Simulation summary

r²SCAN predicts that Ra2ScAmO6 (space group Fm-3m) has a ⟨q_Bader⟩(Ra) of 1.61 e, a ⟨q_Bader⟩(Sc) of 2.09 e, a ⟨q_Bader⟩(Am) of 2.39 e and a ⟨q_Bader⟩(O) of -1.28 e.

r²SCAN predicts that Sc8MgAg2 (space group C2/m) has a ⟨q_Bader⟩(Mg) of -0.77 e and a ⟨q_Bader⟩(Ag) of -2.38 e.

r²SCAN predicts that RaNbO3 (space group Pm-3m) has a ⟨q_Bader⟩(Ra) of 1.60 e, a ⟨q_Bader⟩(Nb) of 2.45 e and a ⟨q_Bader⟩(O) of -1.35 e.

r2SCAN+rVV10 predicts that BiIrF8 (space group P2_1/m) has a ⟨q_Bader⟩(Bi) of 2.30 e, a ⟨q_Bader⟩(Ir) of 2.52 e and a ⟨q_Bader⟩(F) of -0.60 e.

r²SCAN predicts that TiTa6Ru5 (space group Cmmm) has a ⟨q_Bader⟩(Ti) of 0.84 e, a ⟨q_Bader⟩(Ta) of 0.93 e and a ⟨q_Bader⟩(Ru) of -1.28 e.

r²SCAN gives NbVAl2 (space group P4/mmm) a ⟨q_Bader⟩(Nb) of -0.23 e, a ⟨q_Bader⟩(V) of 0.44 e and a ⟨q_Bader⟩(Al) of -0.10 e.

r²SCAN gives Y3In2Al2 (space group C2/m) a ⟨q_Bader⟩(Y) of 1.46 e, a ⟨q_Bader⟩(In) of -1.57 e and a ⟨q_Bader⟩(Al) of -0.63 e.

r2SCAN+rVV10 predicts that Cs3CaCe2S6 (space group C2/m) has a ⟨q_Bader⟩(Cs) of 0.79 e, a ⟨q_Bader⟩(Ca) of 1.53 e, a ⟨q_Bader⟩(Ce) of 1.96 e and a ⟨q_Bader⟩(S) of -1.30 e.

r²SCAN predicts that Zr2Rh2In (space group P4/mbm) has a ⟨q_Bader⟩(Zr) of 1.61 e, a ⟨q_Bader⟩(Rh) of -1.50 e and a ⟨q_Bader⟩(In) of -0.21 e.

r2SCAN+rVV10 predicts that CaIn2SnTe4 (space group P2/m) has a ⟨q_Bader⟩(Ca) of 1.44 e, a ⟨q_Bader⟩(In) of 0.71 e, a ⟨q_Bader⟩(Sn) of 0.66 e and a ⟨q_Bader⟩(Te) of -0.88 e.

r²SCAN predicts that Pd2OF3 (space group Pm) has a ⟨q_Bader⟩(Pd) of 1.35 e, a ⟨q_Bader⟩(O) of -0.76 e and a ⟨q_Bader⟩(F) of -0.65 e.

r²SCAN gives LaRhIrSnP (space group P4/nmm) a ⟨q_Bader⟩(La) of 1.63 e, a ⟨q_Bader⟩(Rh) of -0.53 e, a ⟨q_Bader⟩(Ir) of -1.01 e, a ⟨q_Bader⟩(Sn) of 0.36 e and a ⟨q_Bader⟩(P) of -0.45 e.

r²SCAN gives Cu3Ag (space group Pmma) a ⟨q_Bader⟩(Cu) of 0.05 e and a ⟨q_Bader⟩(Ag) of -0.14 e.

r2SCAN+rVV10 predicts that Ba3Ni (space group Cmcm) has a ⟨q_Bader⟩(Ba) of 0.58 e and a ⟨q_Bader⟩(Ni) of -1.70 e.

r²SCAN gives Er2Au5F21 (space group P-1) a ⟨q_Bader⟩(Er) of 2.43 e, a ⟨q_Bader⟩(Au) of 1.59 e and a ⟨q_Bader⟩(F) of -0.61 e.

r²SCAN predicts that LaNi2Ga (space group R-3m) has a ⟨q_Bader⟩(La) of 1.40 e, a ⟨q_Bader⟩(Ni) of -0.63 e and a ⟨q_Bader⟩(Ga) of -0.13 e.